As2PdPtSr in Cmme, orthorhombic, Co_Pt center, 1 out of 6 by SevenNet-l3i5 (machine-learned potential) -> ΔE_sub 0.5 eV
α′-Ag3In, Ge_In center, 1 out of 8 by r2SCAN+rVV10 -> ΔE_sub 0.8 eV
ordered Si0.5Sn0.5 in P3m1, trigonal, Sb_Sn center (next to 3 Si and 1 Sn), 1 out of 12 by MACE-MPA-0 (machine-learned potential) -> ΔE_sub 0.2 eV
SiSnTe in P4/nmm, tetragonal, P_Te center, 1 out of 8 by LDA (remark: doubtful: it includes the strain energy of another functional's geometry) -> ΔE_sub 0.8 eV
CdZn3S3Te in P3m1, As substituting for Te, 1 in 4 by PBEsol -> ΔE_sub 0.6 eV
Ge5SiN8 in Pm, Se substituting for N (site 2 of 8), 1 in 16 by r2SCAN -> ΔE_sub 3.8 eV
C5Hf2Si3 in P3m1, trigonal, P_C center (site 5 of 5), 1 out of 15 by r2SCAN (remark: doubtful: it includes the strain energy of another functional's geometry) -> ΔE_sub 0.1 eV
H4PF in P63mc, Se substituting for F, 1 in 6 by r2SCAN -> ΔE_sub 4.9 eV
AgBaBi in P63/mmc, hexagonal, Rb_Ba center, 1 out of 8 by PBEsol -> ΔE_sub 1.7 eV
CO2 in P3121, trigonal, Ge_C center, 1 out of 9 by SevenNet-l3i5 (machine-learned potential) -> ΔE_sub -2.6 eV
Ca3F8Pb in Cmmm, orthorhombic, O_F center (next to 3 Ca, 6 F and 1 Pb), 1 out of 16 by optB88-vdW (remark: doubtful: it includes the strain energy of another functional's geometry) -> ΔE_sub 3.8 eV
ordered Ge0.375Si0.625 in P3m1, trigonal, Sb_Si center (site 1 of 5), 1-in-20 doping, with -3% equibiaxial strain parallel to (0001) by SevenNet-l3i5 (machine-learned potential) -> ΔE_sub 0.9 eV
CdHg2Te3 in P3m1, trigonal, I_Te center (next to 4 Hg), 1 out of 12 by MACE-MPA-0 (machine-learned potential) -> ΔE_sub -0.1 eV
Ge2InSbSe5 in P3m1, trigonal, Si_Sb center, 1 out of 4 by LDA (remark: doubtful: it includes the strain energy of another functional's geometry) -> ΔE_sub 0.0 eV
SSeZr in P-6m2, hexagonal, I_Se center, 1 out of 8 by PBE+D3(BJ) -> ΔE_sub -0.4 eV
ScAlO3 in R3c, Mg substituting for Al, 1 in 8 by r2SCAN+rVV10 (remark: doubtful: it includes the strain energy of another functional's geometry) -> ΔE_sub 3.8 eV
Si8TaTi3 in C222, orthorhombic, Hf_Ti center (site 2 of 2), 1 out of 6 by PET-OMat-S (machine-learned potential) -> ΔE_sub 0.4 eV
AgAlCuNi in F-43m, cubic, Ge_Al center, 1 out of 8 by PBE -> ΔE_sub 0.9 eV
MoSSe in Pm, monoclinic, Sb_Se center (site 2 of 4), 1 out of 8 by PBE+D3(BJ) -> ΔE_sub 1.9 eV
Al2GaN3 in R3, rhombohedral, Fe_Ga center (site 1 of 2), 1 out of 8 by MACE-MPA-0 (machine-learned potential) -> ΔE_sub 2.3 eV
C3Ta2Zr in P-3m1, trigonal, Sc_Zr center, 1 out of 4 by optB86b-vdW (remark: doubtful: it includes the strain energy of another functional's geometry) -> ΔE_sub 0.0 eV
CaLi2 in I41/amd, La substituting for Ca, 1 in 8 by MS2 (remark: doubtful: it includes the strain energy of another functional's geometry) -> ΔE_sub 0.6 eV
La2Sb in I4/mmm, As substituting for Sb, 1 in 10 by r2SCAN (remark: doubtful: it includes the strain energy of another functional's geometry) -> ΔE_sub -0.2 eV
GaIn2SeTe2 in P3m1, trigonal, Zn_Ga center, 1 out of 4 by PBEsol -> ΔE_sub 0.1 eV
ordered MoSSe0.5Te0.5 in P3m1, trigonal, N_Se center (site 1 of 2), 1 out of 6 by r2SCAN+rVV10 -> ΔE_sub 1.4 eV
GePdTi in P31m, trigonal, Si_Ge center (next to 3 Pd and 6 Ti), 1 out of 9 by PET-OMat-S (machine-learned potential) -> ΔE_sub -0.4 eV
AgHf2Sb3 in P-4m2, tetragonal, Nb_Hf center, 1 out of 8 by r2SCAN (remark: doubtful: it includes the strain energy of another functional's geometry) -> ΔE_sub 0.8 eV
AlF4Tl in I4/mcm, tetragonal, Si_Al center, 1 out of 4 by RPBE -> ΔE_sub 4.1 eV
ordered Sn0.5Ge0.5Se2 in P-3m1, trigonal, Ga_Sn center, 1 out of 4 by SevenNet-0 (machine-learned potential) (remark: doubtful: it includes the strain energy of another functional's geometry) -> ΔE_sub 0.3 eV
ordered Ge1.5Si1.5N4 in C2, monoclinic, Ga_Ge center (site 1 of 2), 1 out of 6 by WC (remark: doubtful: it includes the strain energy of another functional's geometry) -> ΔE_sub 1.0 eV
C2HfSi in R3m, rhombohedral, P_C center (next to 1 Hf and 3 Si), 1 out of 14 by SevenNet-l3i5 (machine-learned potential) -> ΔE_sub -2.0 eV
Zn3InAlO6 in R3m, Tl substituting for Zn (site 1 of 3), 1 in 12 by PBEsol -> ΔE_sub 2.6 eV